DFT results

tetragonal AuS2Tl (space group P4/mbm); vdW-DF-cx (remark: doubtful: it includes the strain energy of another functional's geometry); formation energy: -0.21 eV/atom
tetragonal Al3Mn4 (space group I4/mmm); r2SCAN meta-GGA; formation energy: 0.01 eV/atom
La3AuAg3 (space group Imm2); MACE-MPA-0 (machine-learned potential); formation energy: -0.40 eV/atom
trigonal CuPd2Pt3 (space group P-3m1); SCAN+rVV10 (remark: doubtful: it includes the strain energy of another functional's geometry); formation energy: -0.10 eV/atom